Computed values

With r2SCAN+U, we obtain for Cr2WF8 (P-1) an rms displacement u_rms of F along [100] at T = 298 K of 0.112 Å, an rms displacement of F along the b axis at 298 K of 0.146 Å and a u_rms,∥c(F, 298 K) of 0.133 Å.

Calculations on CuZrNS (No. 166) with r²SCAN yield an electron Fröhlich coupling constant of 0.935, an electron polaron binding energy Ep of 49 meV and a polaron mass for electrons of 1.0 m_e.

Calculations on holes in BiSb₃Te₆ (No. 160) with r2SCAN + spin-orbit coupling (remark: The undoped crystal's own electrons and holes change the coefficient by 10 μV/K or more up to 10¹⁹ per cm³ at 300 K, up to 10¹⁹ at 600 K and up to 10²⁰ at 900 K, and the second set's often at heavier doping and lower temperature too. Those values hang on the gap, and on giving electrons and holes the same relaxation time. r2SCAN usually makes a gap too narrow. HSE06 gives these bands a gap of 0.13 eV) yield a Seebeck coefficient S at T = 300 K and doping concentration 1e+21 cm⁻³ of 13 μV K⁻¹.

Calculations on Sc₃MnPd₁₂ (No. 123) with r2SCAN + spin-orbit coupling yield a MCA constant of -0.014 MJ/m³ and an E_MAE of -0.022 meV per magnetic atom.

Calculations on LaIrC₂ (No. 9) with r²SCAN yield a zz component of the Ir electric-field-gradient tensor in its principal axis system of 55.8 ×10²¹ V/m² and an electric field gradient asymmetry η at the iridium nucleus of 0.21.

With r2SCAN+rVV10, we obtain for Fm-3m Al(111) on Cmc21 Si2N2O(100) an interface dipole potential of -0.72 eV.

With r2SCAN + spin-orbit coupling, we obtain for Li₂GdYF₈ (No. 82) a MCA constant of 0.090 MJ/m³ and an E_MAE of 0.081 meV per magnetic atom.

Calculations on CaCuRhO₄ (No. 15) with r2SCAN+U yield a site-projected magnetic moment of Cu of 0.64 μB and a site-projected magnetic moment of Rh of 0.50 μB.

With r2SCAN + spin-orbit coupling, we obtain for CrAu₈Ga₂ (No. 12) a m_orb(Cr) for M ∥ b of -0.020 μB and a mL(Cr) with the spin axis along [1 0 0.04] of -0.027 μB.

With r²SCAN, we obtain for the 197Au Mössbauer parameters of MnNi₂AuN (No. 123) an electric quadrupole splitting at the gold nucleus of -0.49 mm/s, a zz component of the Au electric-field-gradient tensor in its principal axis system of -4.62 ×10²¹ V/m² and an electric field gradient asymmetry η at the gold nucleus of 0.18.

With r2SCAN with HSE06 band edges, we obtain for the point defect Mn_V in Sr₂BiV₃O₁₁ (No. 2) (site 2i at 0.14 0.11 0.84) a free-to-bound emission linewidth at 300 K (electron capture in charge state +1) of 0.60 eV.

Calculations on AuGa (No. 62) with r²SCAN yield a zz component of the Au electric-field-gradient tensor in its principal axis system of -9.21 ×10²¹ V/m², an electric field gradient asymmetry η at the gold nucleus of 0.83, an abs(CQ) for Au of 122 MHz and a highest nuclear quadrupole resonance frequency of gold of 67.4 MHz.

Calculations on C6H4Cl2N2NiO (P2/c) (at 300 K) with r2SCAN+rVV10 yield a lattice thermal conductivity (κl) along [100] of 3.9 W/(m K), a lattice thermal conductivity along the b axis of 0.87 W/(m K) and a κL,c of 2.1 W/(m K).

With HSE06 + spin-orbit coupling, we obtain for n-type carriers in La₃AgGeS₇ (No. 173) a max. power factor/τ (T = 900 K) of 19 ×10¹⁰ W/(m K² s).

Calculations on the Al_Ge–Ga_Ge center in alpha-germanium with HSE yield a complex binding energy ((Al_Ge–Ga_Ge)⁰ formed from Al_Ge⁻ + Ga_Ge⁻ + 2 h⁺, isolated defects minus complex) of -0.35 eV and a complex binding energy ((Al_Ge–Ga_Ge)⁻ formed from Al_Ge⁻ + Ga_Ge⁻ + h⁺, isolated defects minus complex) of -0.39 eV.

Calculations on CaCrO₃ (No. 15) with r2SCAN + spin-orbit coupling yield a mL(Cr) with the spin axis along [1 0 0.45] of -0.033 μB and a m_orb(Cr) for M ∥ b of -0.027 μB.